Computed values

Within r2SCAN + harmonic transition-state theory, an interfacial Ge dangling bond (Si₂Ge back-bonds) at SiO2 on unstrained Si0.5Ge0.5(001) (0.5 Å into the Si0.5Ge0.5 from interface 2, total charge 0, reaction: Ge• + NH3 → Ge-NH2 + H) (remark: one path at one site in one model; the bonds that change differ from those named; the released atom ends up bonded, not free; only H's modes are counted; no tunnelling; not checked against measurements) is found to have a KIE (kH/kD) of the reverse reaction at 125 °C of 2.1 and a KIE (kH/kD) of the reverse reaction at 400 °C of 1.7.
the oxygen vacancy near the interface of nitridation-treated SiO2 on the polar surfaces of 4H-SiC (2.3 Å into the amorphous SiO2 from interface 1, the Si face, (0001), of 4H-SiC against nitrided SiO2, total charge +1, reaction: Si-H-Si → Si-Si + H on a nearby anion) was studied in r2SCAN + harmonic transition-state theory (remark: one path at one site in one model; a higher saddle may be missing; the products have a lower arrangement; only H's modes are counted; no tunnelling; not checked against measurements), where its KIE (kH/kD) of the reverse reaction at 125 °C equals 3.2 and its KIE (kH/kD) of the reverse reaction at 400 °C equals 2.1.
a Si dangling bond (backed by two Si and one O) near the interface of HfO2 on Si(001) (0.4 Å into the Si from interface 1, the upper (001) face of Si against HfO2, total charge 0, reaction: Si• + H2S → Si-SH + H) was studied in r2SCAN + harmonic transition-state theory (remark: one path at one site in one model; the bonds that change differ from those named; the released atom ends up bonded, not free; only H's modes are counted; no tunnelling; not checked against measurements), where its KIE (kH/kD) of the reverse reaction at 125 °C equals 1.6 and its KIE (kH/kD) of the reverse reaction at 400 °C equals 1.5.